Computed values

At the r2SCAN meta-GGA level, Nb2Pt (space group I4/mcm) shows an E_form of -0.45 eV atom⁻¹.
According to vdW-DF3-opt1, YGa4AlP6 (space group P3m1) has an E_form of -0.49 eV atom⁻¹.
According to r2SCAN meta-GGA, Cd2SnSiAs4 (space group I-4) has an E_form of -0.21 eV atom⁻¹.
According to PET-OMAD-S (machine-learned potential), SnGe2C (space group R3m) has an E_form of 0.44 eV atom⁻¹.
According to r2SCAN+D3(BJ)-ATM+SOC, Zr4S5Se3 (space group Pm) has an E_form of -1.77 eV atom⁻¹.
According to HSE06 hybrid DFT, TiSn2Se6 (space group C2/m) (remark: doubtful: it includes the strain energy of another functional's geometry) has an E_form of -0.63 eV atom⁻¹.
According to LAK, Pt2MgGa (space group P4/mmm) (remark: doubtful: it includes the strain energy of another functional's geometry) has an E_form of -0.75 eV atom⁻¹.
According to r2SCAN meta-GGA, Ti6PdSn2 (space group P-62m) has an E_form of -0.35 eV atom⁻¹.
At the PET-OMat-S (machine-learned potential) level, VTi3C4 (space group Cmmm) shows an E_form of -0.78 eV atom⁻¹.
At the DFT (PBEsol) level, Ba2HgSOBr2 (space group Cm) shows an E_form of -1.83 eV atom⁻¹.
According to DFT-LDA, Hf3VC4 (space group Pm-3m) has an E_form of -0.76 eV atom⁻¹.
According to RPA@r2SCAN, CuAgN2C2O2 (space group C2/m) has an E_form of 0.44 eV atom⁻¹.
At the PET-OMat-S (machine-learned potential) level, TaWMoP3 (space group R3) shows an E_form of -0.65 eV atom⁻¹.
At the r2SCAN+D3(BJ) level, K7TaO6 (space group R3) (remark: doubtful: it includes the strain energy of another functional's geometry) shows an E_form of -1.85 eV atom⁻¹.
According to DFT (PBEsol), Na2HfCl4Br2 (space group I4/m) has an E_form of -1.78 eV atom⁻¹.
According to r2SCAN meta-GGA, TiCoNiAl (space group F-43m) has an E_form of -0.64 eV atom⁻¹.
According to DFT (PBEsol), Cd4Se3O (space group Cm) has an E_form of -0.60 eV atom⁻¹.
According to vdW-DF3-opt2, HgSbP (space group P3m1) (remark: doubtful: it includes the strain energy of another functional's geometry) has an E_form of 0.12 eV atom⁻¹.
At the optB86b-vdW level, Ta2Ru (space group P4/mmm) shows an E_form of -0.26 eV atom⁻¹.
At the DFT (PBEsol) level, RhPt2 (space group P-3m1) shows an E_form of 0.00 eV atom⁻¹.
According to HSE06 hybrid DFT, SrAs2 (space group P2_1/m) has an E_form of -0.84 eV atom⁻¹.
At the DFT-LDA level, Y2Ir2Ga (space group Immm) (remark: doubtful: it includes the strain energy of another functional's geometry) shows an E_form of -0.87 eV atom⁻¹.
According to PET-OMat-S (machine-learned potential), Sc2TiRh3 (space group P4/mmm) has an E_form of -0.90 eV atom⁻¹.
At the r2SCAN meta-GGA level, LiYS2 (space group I4_1/amd) shows an E_form of -2.15 eV atom⁻¹.